Computed values

Compound, Symmetry, System, Method, Remark, E_form [eV]
ZnIr₂Hf, "Fm-3m, cubic", "neutral vacancy on the zinc sublattice (VZn), 32-atom cell, from the pure elements", mBEEF, doubtful: it includes the strain energy of another functional's geometry, 2.7
CuLa₆Se₅, "C2/m, monoclinic", "neutral vacancy on the selenium sublattice (VSe) (site 3 of 3), 36-atom cell, from the pure elements", PBEsol, -, 4.8
Zn₃MgO₄, "I4/mmm, tetragonal", "neutral vacancy on the oxygen sublattice (VO) (next to 2 Mg and 4 Zn), 40-atom cell, from the pure elements", TM, doubtful: it includes the strain energy of another functional's geometry, 4.9
Sc2Pd8Te, P4/mmm, "neutral Pd-on-Sc antisite, 33-atom cell, from the pure elements", PET-OMat-S (machine-learned potential), -, 3.2
Ga₃CoY₄, "Pmm2, orthorhombic", "neutral cobalt-on-gallium antisite defect (CoGa) (site 2 of 3), 32-atom cell, from the pure elements", LDA, doubtful: it includes the strain energy of another functional's geometry, 1.6
CrBaP₂O₇, "P-1, triclinic", "neutral vacancy on the oxygen sublattice (VO) (site 3 of 7), 44-atom cell, from the pure elements", PBEsol, -, 4.1
In₃Pd₂Y₃, "P31m, trigonal", "neutral yttrium-on-indium antisite defect (YIn), 24-atom cell, from the pure elements", PBEsol, -, 0.8
HfWZn4, F-43m, "neutral Zn-on-W antisite, 24-atom cell, from the pure elements", LDA, doubtful: it includes the strain energy of another functional's geometry, -0.4